Computed values

| Crystal | Case | Method | Remark | ΔE_B(Si 2p) referenced to the mean E_B inside the Si without the defect [eV] |
|---|---|---|---|---|
| SiO2/Si(001) interface | Si atom (bonded to 1 P at 2.29 Å and 3 Si at 2.33 to 2.36 Å; bonded to the added P; 2.5 Å into the Si from the interface) at a Si dangling bond (backed by two Si and one O) with P in place of the Si (charge 0; 1.1 Å into the Si from the interface) in a stack | HSE06 ΔSCF | atoms' shifts narrowly missed their lab check; one small model of the interface; the frozen core made Si's shifts 12% too large in test molecules | -0.02 |